First-principles data

Q: What does PBEsol give for SrLaYAg [P4mm]?
A: The wavenumber of the lowest-lying optical phonon at the Brillouin zone centre (negative if imaginary) is 62.72 cm^-1, the phonon contribution to the basal-plane electrical resistivity at room temperature is 73.46 micro-ohm cm, the c-axis resistivity due to electron-phonon scattering at room temperature is 82.87 micro-ohm cm, the dimensionless electron–phonon coupling λ$_{el}$-ph is 0.491 and the electronic mean free path at room temperature is 2.922 nm.

Task: estimate the PBEsol result for Ba$_{2}$TiSnO$_{6}$ [Fm$\bar{3}$m, no. 225] (P = 6 GPa).
Answer: wavenumber of the lowest-lying optical phonon at the Brillouin zone centre (negative if imaginary) 124.0 cm^-1, mean phonon thermal conductivity κ$_{ph}$ at a temperature of 300 K 9.216 W m⁻¹ K⁻¹ and isotropic average of the lattice thermal conductivity tensor at room temperature in the absence of isotopic disorder 9.338 W m⁻¹ K⁻¹

Task: estimate the rVV10 result for InSiTe2S [C2] (at 0.5 GPa).
Answer: wavenumber of the lowest-lying optical phonon at the Brillouin zone centre (negative if imaginary) 29.95 cm^-1

Q: What does PET-MAD-S 1.6 (machine-learned potential) give for Ca$_{4}$SnP [P4/mmm, no. 123]?
A: The wavenumber of the lowest-lying optical phonon at the Brillouin zone centre (negative if imaginary) is 83.61 cm^-1.